Calculated properties

Formula & Case & Functional & Remark & Solution energy (taking up corundum and HF and giving off monoclinic HfO2 and H2O) [eV per Al] \\
\hline
substrate-free HfO$_2$ film 6 cation layers thick, cut parallel to the (101) plane of the tetragonal P42/nmc crystal & indexed on a 3.6 × 3.6 × 5.2 Å cell, bare, doped with 1 Al for Hf and 1 F for O per 45 Å² cell, dopants in the second cation layer & one-shot HSE06 on r2SCAN+rVV10 orbitals and geometries & not checked against measurements; the doped film is only metastable & -0.302 \\